## MnFe$_{2}$Sn$_{3}$ (space group No. 65)
r²SCAN results
formation energy: 0.0 eV per atom

## Ag$_{2}$HgSiSeS$_{3}$ (space group No. 8)
r²SCAN+rVV10 results
formation energy: -0.4 eV per atom

## Sr$_{3}$Zn$_{3}$Al$_{2}$ (space group No. 63)
r²SCAN results
formation energy: -0.2 eV per atom

## Hg$_{2}$In$_{2}$S (space group No. 166)
r²SCAN results
formation energy: -0.3 eV per atom

## In$_{2}$BiSe (space group No. 141)
r²SCAN+rVV10 results
formation energy: -0.3 eV per atom

## Sc$_{3}$Cu$_{4}$Ga$_{4}$ (space group No. 71)
r²SCAN results
formation energy: -0.5 eV per atom

## Y$_{5}$Ge$_{2}$Te$_{2}$ (space group No. 64)
r²SCAN+rVV10 results
formation energy: -1.2 eV per atom

## Sr$_{2}$Zn$_{5}$Si$_{3}$ (space group No. 99)
r²SCAN results
formation energy: -0.4 eV per atom